First-principles data

MnMg3Ba2Sb4 in P3m1 by r²SCAN+rVV10 -> total magnetic moment per atom 0.00 μ_B/atom
B19 CdAu in Pmma by DFT-r2SCAN -> total magnetic moment per atom 0.00 μ_B/atom